Computed values

1. InGaZnO₄ (amorphous, quench rate = 270 K/ps), Zn atom (neighbours O at 1.93, 2.03 and 2.06 Å; H at 1.72 Å; nearest metal Ga at 2.78 Å; 1.72 Å from the defect) at an O vacancy holding one H (charge -1; as H on metal; the missing O was bonded to 2 In and 2 Zn; nearest metals Zn at 1.9 Å, In at 2.0 Å, In at 2.5 Å, Zn at 2.8 Å and In at 3.5 Å): LAK ΔSCF on r2SCAN geometries (remark: not checked against measurements; a learned potential made the glass; metals trap two of the electrons, and in HSE06 such forms are almost never as stable as charge +1; includes a lasting rearrangement of the glass; without the cell's charged background, about 0.2 eV higher per unit of positive charge) Zn 2p core-level shift (CLS) from the mean Zn binding energy in the pristine film 0.67 eV